Within HSE, the (0 0 1) surface plane of Sr8Ag (space group #139) (4.4-Å-thick slab) is found to have a work function of 2.6 eV. The (11-20) surface plane of TiNbMo4Ru2 (space group #166) (4.4-Å-thick slab) was studied in HSE, where its work function equals 4.4 eV. The (1 1 0) surface plane of Ti3Pt5 (space group #123) (11.7-Å-thick slab) was studied in r²SCAN+SOC, where its work function equals 4.6 eV. Within BLYP, the (0 1 0) surface plane of YScGe2 (space group #26) (16.7-Å-thick slab) is found to have a work function of 3.2 eV. The (0 0 1) surface plane of Ti2NbIn (space group #63) (9.4-Å-thick slab) was studied in HSE12s, where its work function equals 4.4 eV. Within GGA-PBEsol, the (0 0 1) surface plane of AuCu3In (space group #74) (12.7-Å-thick slab) is found to have a work function of 4.4 eV. Within HSE, the (1 0 1) surface plane of Mg2Pt (space group #140) (6.3-Å-thick slab) is found to have a work function of 3.9 eV. The (1 1 0) surface plane of CoPt3 (space group #47) (8.8-Å-thick slab) was studied in GGA-PBEsol, where its work function equals 5.6 eV. The (1 1 0) surface plane of Nb5Se4 (space group #87) (20.9-Å-thick slab) was studied in HSE, where its work function equals 3.8 eV. The (0 1 0) surface plane of Ag3GaAl2 (space group #59) (17.5-Å-thick slab) was studied in r²SCAN, where its work function equals 4.1 eV. The (10-10) surface plane of MgLaZn (space group #189) (19.1-Å-thick slab) was studied in GGA-PBEsol, where its work function equals 2.8 eV. The (11-20) surface plane of SrZn3 (space group #166) (8.6-Å-thick slab) was studied in r²SCAN, where its work function equals 3.5 eV. Within HSEsol, the (0 0 1) surface plane of WCo8 (space group #139) (7.0-Å-thick slab) (remark: doubtful) is found to have a work function of 4.2 eV. Within HSE, a (10-10)-oriented film of Mo2Zn (approx. thickness: 12 Å, orientation: {211} (parent cubic basis), substitution: Al for outermost Mo) (remark: doubtful) is found to have a work function of 4.6 eV. A (010)-oriented film of TaPd6Cu5 (~12 Å thick ({110} of the parent tetragonal lattice), outermost Cu replaced by Ag) was studied in HISS, where its work function equals 4.4 eV. The (110) surface of Mg4In2N (space group I41/amd) (6.2 Å film) was studied in r²SCAN, where its work function equals 3.8 eV.